Computed values

GeSi10Sn (space group Cm) was studied in GFN1-xTB (tight binding), where its calculated widest band gap in the vicinity of the Fermi level equals 0.254 eV and its calculated occupied-unoccupied gap equals 0.254 eV.

Hf3ZrO8 (space group Pmm2) was studied in DFT-PBE, where its calculated widest band gap in the vicinity of the Fermi level equals 4.535 eV and its calculated occupied-unoccupied gap equals 4.535 eV.

Ba4HfO12Pb2Zr (space group I4/mmm) was studied in DFT-PBEsol, where its crystal density equals 7.879 g/cm3, its average nearest-neighbor distance equals 2.264 Å, its a-axis length equals 5.975 Å, its c-axis length equals 16.83 Å, its mean bond length at the Zr site for 6-fold coordination equals 2.098 Å and its mean bond length at the Hf site for 6-fold coordination equals 2.086 Å.

Within DFT-r2SCAN, a 2D sheet of Ge2Se7Sn2Te is found to have an average nearest-neighbor distance of 2.622 Å, a separation of the outermost nuclei along the surface normal of 3.349 Å, an a-axis length of 7.522 Å, a length of lattice vector b of 13.04 Å, a mean bond length at the Se site for 3-fold coordination of 2.650 Å and a mean bond length at the Te site for 3-fold coordination of 2.835 Å.

Within PET-MAD-S 1.6 (machine-learned potential), N2NbTa (1 0 0) (space group Imm2) (4.4 Å film) is found to have a surface formation energy of 3.3 J/m^2.

A neutral Ti vacancy (next to 6 S) in Ti2S3Se (space group P3m1) (24-atom cell) was studied in GFN1-xTB (tight binding) (remark: doubtful: it relaxed to a cell whose proportions differ from the given one's by over 8%), where its near-Fermi-level density of states (DOS, window half-width ≈ 0.4 eV) equals 0.707 states/eV per atom.

The (100) surface of YAgTe2 (space group P-421m) (17.3 Å film) was studied in r2SCAN+rVV10, where its ionisation energy equals 5.5 eV.

The (010) surface of Si2N2O (space group Cmc21) (5.5 Å film) was studied in DFT-PBE, where its average nearest-neighbor distance equals 1.640 Å, its extent of the slab's atomic coordinates along the surface normal equals 4.246 Å and its minimum interatomic distance equals 1.615 Å.